Crystal	Space group	System	Theory	Remark	Result	experimental value
MgSnZn4O6	P3	-	SevenNet-l3i5 (machine-learned potential)	-	lowest optical phonon at the zone centre (negative if imaginary) 83.41 cm⁻¹	-
Pd4AuCuSn2	Pmmm	-	PET-OMat-S (machine-learned potential)	-	lowest optical phonon at the zone centre (negative if imaginary) 44.56 cm⁻¹	-
Mo2CoNiSi2	F-43m	-	PET-OMat-S (machine-learned potential)	-	lowest optical phonon at the zone centre (negative if imaginary) 66.22 cm⁻¹	-
Au8Ge	I4/mmm	-	PET-MAD-S 1.6 (machine-learned potential)	-	lowest optical phonon at the zone centre (negative if imaginary) 39.05 cm⁻¹	-
MgHgPt3Si	R3m	-	PET-OMAD-S (machine-learned potential)	-	lowest optical phonon at the zone centre (negative if imaginary) -44.08 cm⁻¹	-
Zr6Al2PN	C2/m	-	PET-OMat-S (machine-learned potential)	-	lowest optical phonon at the zone centre (negative if imaginary) 90.59 cm⁻¹	-
ZnGaSnAs3	Imm2	-	PBEsol	-	lowest optical phonon at the zone centre (negative if imaginary) 51.36 cm⁻¹	-
RuIr7	Fm-3m	-	PET-OMat-S (machine-learned potential)	-	lowest optical phonon at the zone centre (negative if imaginary) 100.9 cm⁻¹	-
Mn2Ni2Au	P4/mbm	-	SevenNet-l3i5 (machine-learned potential)	doubtful: it relaxed to a cell whose proportions differ from the given one's by over 8%	lowest optical phonon at the zone centre (negative if imaginary) -59.34 cm⁻¹	-
Ag4SF2	I4/mmm	-	SevenNet-l3i5+D3(BJ) (machine-learned potential)	-	lowest optical phonon at the zone centre (negative if imaginary) -65.08 cm⁻¹	-
Pt2Ag3	R-3m	-	EAM (force field)	-	lowest optical phonon at the zone centre (negative if imaginary) 37.71 cm⁻¹	-
36H-SiC	P3m1	+0.5% biaxial strain in the (0001) plane	PBEsol	-	lowest optical phonon at the zone centre (negative if imaginary) 25.82 cm⁻¹; mean electronic relative permittivity 7.203; long-wavelength refractive index (mean over directions) 2.684; birefringence (extraordinary less ordinary index) 0.039	unstrained SiC (3C, F-43m): electronic permittivity = 6.52 (index squared extrapolated to zero photon energy, refractive index extrapolation); unstrained SiC (moissanite, P63mc): refractive index = 2.67; unstrained SiC (phase not stated): size of the birefringence = 0.043 (single crystal, at 589 nm)